First-principles data

HfTa<sub>4</sub>Mo [Amm2], on the lattice of Ta4NbMo | GGA-PBEsol | D(E) averaged from about 0.2 eV below to about 0.2 eV above E<sub>F</sub> 1.283 states/eV per atom
Li<sub>3</sub>VO<sub>4</sub> [I-42m] | GGA-PBEsol (remark: doubtful) | effective mass of electrons 4.41 m0
C31H16Br2N9 [P-1] | DFT-LDA (remark: doubtful: the gap is so narrow that the bands may be crossed or inverted) | theoretical energy gap 0.02 eV
MgSc<sub>2</sub>Sn<sub>2</sub> [P4/mbm] | r²SCAN | D(E) averaged from about 0.2 eV below to about 0.2 eV above E<sub>F</sub> 0.387 states/eV per atom
SnS<sub>2</sub> [P-6m2] | GW (G0W0 from r2SCAN) | theoretical energy gap 1.33 eV; vs lab value: SnS2 (P-3m1): band gap 2.22 eV (single crystal, n-type, grown by chlorine vapor transport)
Sc<sub>4</sub>Pt<sub>2</sub>PdNi [R-3m], at 8 GPa | r²SCAN | D(E) averaged from about 0.2 eV below to about 0.2 eV above E<sub>F</sub> 0.590 states/eV per atom
AgCu3Ga3 [I4mm] | MACE-MPA-0 (machine-learned potential) | frequency of the lowest Γ-point optical mode (negative values denote imaginary frequencies) 58.38 1/cm
Y<sub>2</sub>Mn<sub>2</sub>Ga<sub>2</sub>B [C2/m], +1% biaxial strain in the (100) plane | PET-OMAD-S (machine-learned potential) | total energy per atom referenced to zero strain 1.870 meV/atom | avg. in-plane stress (+ = tension) 1.708 GPa